Simulation summary

crystal & space group & system & functional & lowest zone-centre optic mode frequency (negative when imaginary) [cm-1] \\
\hline
trigonal CTaZr & P3m1, trigonal & on the lattice of HfZrC & hybrid DFT (HSE06) & 127.0 \\
orthorhombic CNbV$_{2}$ & Cmcm, orthorhombic & - & PET-MAD-S 1.6 (machine-learned potential) & 165.6 \\
orthorhombic Ru$_{5}$Ta & Cmmm, orthorhombic & on the lattice of TaNi5 & DFT (PBEsol) & 183.8 \\
PbCdSn2Sb4 & I-4 & - & DFT (r2SCAN) & 21.66 \\